{"formula": "PdLaSb(112̄4)", "sg": "P6₃/mmc, No. 194", "xc": "r2SCAN", "surface energy σ [J/m2]": 0.93}
{"formula": "rhombohedral FeF₃(112̄6)", "xc": "r2SCAN+U", "surface energy σ [J/m2]": 0.77}
{"formula": "FeSr₂N₂(102̄)", "sg": "P1̄, No. 2", "xc": "r2SCAN", "remark": "may be polar", "surface energy σ [J/m2]": 0.89}
{"formula": "Ga₃ZnLa(110)", "sg": "I4mm, No. 107", "xc": "r2SCAN", "surface energy σ [J/m2]": 0.99}
{"formula": "Sn₄SI₆(201)", "sg": "C2/m, No. 12", "xc": "r2SCAN+rVV10", "surface energy σ [J/m2]": 0.22}
{"formula": "BiF₃(101̄0)", "sg": "P3̄c1, No. 165", "xc": "r2SCAN", "surface energy σ [J/m2]": 0.52}
{"formula": "AgCu₈(107)", "sg": "I4/mmm, No. 139", "xc": "r2SCAN", "surface energy σ [J/m2]": 1.50}
{"formula": "RhAg₁₆Y₁₅Se₃₂(1̄11)", "sg": "P1, No. 1", "xc": "r2SCAN", "surface energy σ [J/m2]": 0.55}
{"formula": "GaCu₂La₂(111)", "sg": "Cmmm, No. 65", "xc": "r2SCAN", "surface energy σ [J/m2]": 0.91}
{"formula": "Ir₃Zr₅(101̄1)", "sg": "P6₁22, No. 178", "xc": "r2SCAN", "surface energy σ [J/m2]": 1.99}
{"formula": "Cu₄KSe₂(112̄0)", "sg": "R3̄m, No. 166", "xc": "r2SCAN", "surface energy σ [J/m2]": 0.26}
{"formula": "SnCa₃Te₄(110)", "sg": "P4/mmm, No. 123", "xc": "r2SCAN+rVV10", "surface energy σ [J/m2]": 0.42}
{"formula": "NbZrGe(103)", "sg": "Pnma, No. 62", "xc": "r2SCAN", "surface energy σ [J/m2]": 2.23}
{"formula": "PtAs", "sg": "P63/mmc", "case": "(11-20) surface", "xc": "r2SCAN", "surface energy σ [J/m2]": 0.63}
{"formula": "NiLa₃(010)", "sg": "Pnma, No. 62", "case": "spin polarisation off", "xc": "r2SCAN+rVV10", "surface energy σ [J/m2]": 0.97}
{"formula": "TiZnK₂O₄(010)", "sg": "Pca2₁, No. 29", "xc": "r2SCAN", "surface energy σ [J/m2]": 0.66}
{"formula": "CdZn4Se5", "sg": "I-4m2", "case": "(001) surface", "xc": "r2SCAN+rVV10", "surface energy σ [J/m2]": 0.68}
{"formula": "Ni₇Mo₆(101̄1)", "sg": "R3̄m, No. 166", "xc": "r2SCAN", "surface energy σ [J/m2]": 2.84}
{"formula": "Er2InTe", "sg": "Cmcm", "case": "(010) surface", "xc": "r2SCAN", "surface energy σ [J/m2]": 0.39}
{"formula": "CeCuAsH", "sg": "P4/nmm", "case": "(102) surface", "xc": "r2SCAN", "surface energy σ [J/m2]": 0.94}
{"formula": "In₅La₃O₁₂(211)", "sg": "Ia3̄d, No. 230", "xc": "r2SCAN", "remark": "may be polar", "surface energy σ [J/m2]": 1.33}
{"formula": "Sr₃AuZr₄As₈O₃₂(111)", "sg": "P1, No. 1", "xc": "PBEsol", "surface energy σ [J/m2]": 0.43}
{"formula": "In₂SiTe(102)", "sg": "I4̄2d, No. 122", "xc": "r2SCAN+rVV10", "surface energy σ [J/m2]": 0.67}
{"formula": "Zr6CN2", "sg": "C2/m", "case": "(100) surface", "xc": "r2SCAN", "surface energy σ [J/m2]": 2.26}